Computed values

r²SCAN+rVV10 gives C6H8N2O2 (P21/c) (at 2 GPa) a directionally averaged hole effective mass (harmonic mean) of 2.148 m₀.

GGA-PBEsol predicts that tetragonal Ti$_{4}$FeRh (P4/mmm) has a D(E) averaged from about 0.2 eV below to about 0.2 eV above E$_{F}$ of 0.822 states/eV per atom.